HfZr3Se4H8 (space group R3m) was studied in AM05, where its enthalpy of mixing ΔH_mix from the R3m end members HfSeH2 and ZrSeH2 equals -0.313 meV per atom.